Measurements on GaAs (F-43m) find an electron mass of 0.067 m_e (cubic, 300 K). When GaAs is calculated with PBE+D3(BJ), the electron effective mass is 0.02 mₑ.